First-principles data

## m-hafnium oxide, In_Hf-Li_i complex, minimum-energy configuration at every charge state
DFT-HSE06 results
remark: not checked against measurements
change in formation energy at a hydrostatic volume change of -1.5% (charge 0): 99 meV
change in formation energy at a hydrostatic volume change of +1.5% (charge 0): -101 meV
change in formation energy at -2% biaxial strain in the (001) plane (charge 0): 156 meV
change in formation energy at +2% biaxial strain in the (001) plane (charge 0): -158 meV
change in formation energy at -1% strain under uniaxial stress along [100] (charge 0): 51 meV
change in formation energy at +1% strain under uniaxial stress along [100] (charge 0): -54 meV

## beta-Ga2O3 (space group C2/m), S on O's site next to a vacancy of O, in its lowest form at each charge
DFT-HSE06 results
remark: not checked against measurements
change in formation energy at a hydrostatic volume change of -1.5% (charge 0): 115 meV
change in formation energy at a hydrostatic volume change of +1.5% (charge 0): -120 meV
change in formation energy at -2% biaxial strain in the (001) plane (charge 0): -11 meV
change in formation energy at +2% biaxial strain in the (001) plane (charge 0): -29 meV
change in formation energy at -1% strain under uniaxial stress along [100] (charge 0): 24 meV
change in formation energy at +1% strain under uniaxial stress along [100] (charge 0): -32 meV